* Sn4S2SeTe (Pm): DFT (LDA) m_h* (harmonic average over directions) 0.734 mₑ
* tetragonal ordered Sr0.5Ca0.5TiO3 (P4mm), on the lattice of SrPbTi2O6: PBE+U (remark: doubtful) m_h* (harmonic average over directions) 1.408 mₑ
* rhombohedral ordered Ca3P0.5As1.5 (R-3m): DFT (LDA) m_h* (harmonic average over directions) 0.622 mₑ
* orthorhombic ScPb2NbO6 (Pmm2), -3% biaxial strain in the (010) plane: DFT-PBE m_h* (harmonic average over directions) 0.446 mₑ
* monoclinic K3TaNb2O9 (Cm), +3% biaxial strain in the (001) plane, other dimensions held: DFT-PBEsol (remark: doubtful) m_h* (harmonic average over directions) 1.692 mₑ
* Al2AsSb (P-4m2), -1% uniaxial strain along [100]: DFT-r2SCAN m_h* (harmonic average over directions) 0.221 mₑ, total energy per atom referenced to zero strain 0.817 meV atom⁻¹, stress along the uniaxial loading direction (positive for tension) -1.007 GPa
* orthorhombic Zr3SiO8 (Pmmm): DFT-PBEsol m_h* (harmonic average over directions) 1.071 mₑ
* trigonal KTlCl2 (P-3m1), on the lattice of KTlBr2: PW91 (remark: doubtful) m_h* (harmonic average over directions) 1.652 mₑ
* LaGaTe3 (P3m1): DFT (LDA) m_h* (harmonic average over directions) 0.507 mₑ
* monoclinic GaSc2BN4 (Pm), on the lattice of GaAl2BN4: DFT (LDA) m_h* (harmonic average over directions) 1.419 mₑ
* rhombohedral ordered Mg0.5Cd0.5Sn0.5Ge0.5O3 (R3), -3% biaxial strain in the (0001) plane: optB88-vdW m_h* (harmonic average over directions) 1.758 mₑ
* tetragonal PbCaZr2O6 (P4/mmm): DFT-r2SCAN (remark: doubtful) m_h* (harmonic average over directions) 1.809 mₑ